Within DFT (PBEsol), Ag3Bi2Co3In2 [Pmm2, #25] is found to have a magnetic moment of 0.25 μB per atom.